Computed values

compound; space group; system; theory; remark; equilibrium E_a for Sc-vacancy-assisted diffusion from the ground-state site, Sc-rich [eV]; activation energy for Sc-vacancy-mediated diffusion at equilibrium under Al-rich conditions, referenced to the most stable site [eV]
ScAl; Pm-3m; Hf impurity, rich limits from the elemental reference phases or the onset of spontaneous vacancy formation, neglecting secondary compound phases; DFT-r2SCAN; "this method missed its lab check; this route is in doubt"; 3.54; 1.93